## cubic cadmium(II) telluride, at 2 GPa
DFT (PBEsol) results
GH: 12.98 GPa
E_Hill: 35.88 GPa
single-crystal elastic constant C11: 61.03 GPa
single-crystal elastic constant C12: 45.71 GPa
single-crystal elastic constant C44: 18.48 GPa
lab value: CdTe (F-43m) at ambient pressure: shear modulus 14.2 GPa, C11 53.3 GPa (single crystal, 293 K, ultrasonic), C44 19.5 GPa; CdTe (cubic, F-43m) at ambient pressure: C12 36.5 GPa (single crystal, 300 K, ultrasonic or resonance frequency); CdTe (zincblende, F-43m) at ambient pressure: Young's modulus 37 GPa

## In2GaAl2As5 (I-4m2)
DFT (r2SCAN) results
average volume per atom: 25.0 Å³/atom

## orthorhombic BeTe₂Zn (Pmn2₁, No. 31), -2.4% uniaxial strain along [001]
DFT (r2SCAN) results
average volume per atom: 25.3 Å³/atom

## cubic LiNiRhSc (F4̄3m, No. 216), on the lattice of ScRhNiZn
vdW-DF-cx results
electronic density of states near the Fermi level (within about 0.2 eV): 0.354 states/eV per atom
average electron speed at the Fermi level: 6.498 10⁵ m/s
largest on-site spin moment: 0.000 μ_B

## tetragonal CoNi₃Sc₆Zn₂ (I4mm, No. 107)
PET-OMat-S (machine-learned potential) results
GH: 39.93 GPa
E_Hill: 104.7 GPa
maximum zone-centre phonon frequency ω_max of the modelled cell: 259.4 1/cm
enthalpy of mixing ΔH_mix from the P4/mmm end members Sc₃Co₂Zn and Sc₃Ni₂Zn: 4.185 meV per atom
Poisson's ratio (Voigt–Reuss–Hill average): 0.311
speed of sound (longitudinal, polycrystalline): 5.255 km s⁻¹

## orthorhombic Al₃AuCu₂Sc₂Zr (Amm2, No. 38)
DFT (r2SCAN) results
dimensionless electron–phonon coupling λel-ph: 0.414
conduction-electron mean free path at 300 K: 4.291 nm

## cubic KPSr (F4̄3m, No. 216)
DFT (PBEsol) results
B0: 29 GPa

## rhombohedral Ge₃S₆Sb₂ (R3m, No. 160)
vdW-DF2 results
remark: doubtful: it includes the strain energy of another functional's geometry
formation energy from the elements: -0.27 eV per atom